Calculated properties

When Al$_{2}$Cu$_{2}$S$_{3}$Se (C2) (uniaxial strain ε = +2% along [010]) is calculated with DFT-LDA, the calculated band-gap energy is 1.50 eV.
We ran DFT-LDA on N$_{3}$Ta$_{2}$W (R32) and found that its calculated band-gap energy is 0.00 eV.
We ran SCAN on C$_{4}$Si$_{2}$TaW (P3m1) and found that its calculated band-gap energy is 0.00 eV.
When AsGaSe$_{4}$ (P-42c) is calculated with HSE06+D3, the calculated band-gap energy is 2.13 eV.